First-principles data

formula; symmetry; functional; result
C4 W1 Zr3; Amm2, #38; PET-OMAD-S (machine-learned potential); lowest optical phonon at the zone centre (negative if imaginary) 95.75 cm⁻¹
BaSrMoWO8; I-4m2; LDA+U; static permittivity 7
TaMoNiAl; F-43m; PET-OMat-S (machine-learned potential); energy of formation -0.2 eV per atom
SrLaAg2P2; P-3m1; r2SCAN; "resistivity from phonons at 300 K (in the basal plane) 58.10 μΩ cm; resistivity from phonons at 300 K (along c) 236.8 μΩ cm; electron-phonon coupling constant λ 0.390; electrons' mean free path at 300 K 4.247 nm"